crystal	space group	case	method	E_vac − EF [eV]
(100) YPt3P surface	P4mm, #99	top layer Pt2P, then YPt	r2SCAN meta-GGA	5.07
(110) Sr11In3Al4 surface	Fm-3m, #225	top layer 2 In, then 2 Sr and 5 Sr	r2SCAN meta-GGA	2.76